## InAg2Sr5 (No. 140)
r2SCAN results
plasma energy ħω_p: 2.21 eV
root-mean-square Fermi velocity: 3.33 ×10⁵ m/s
interconnect figure of merit ρλ: 36.0 ×10⁻¹⁶ Ω m²
minimum plasma frequency: 2.16 eV
ħω_p (max): 2.23 eV
resistivity × MFP along the best axis: 34.6 ×10⁻¹⁶ Ω m²

## Zn2KRb3F9 (No. 164)
r2SCAN results
plasma energy ħω_p: 0.64 eV
root-mean-square Fermi velocity: 0.96 ×10⁵ m/s
interconnect figure of merit ρλ: 128 ×10⁻¹⁶ Ω m²
minimum plasma frequency: 0.46 eV
ħω_p (max): 0.71 eV
resistivity × MFP along the best axis: 110 ×10⁻¹⁶ Ω m²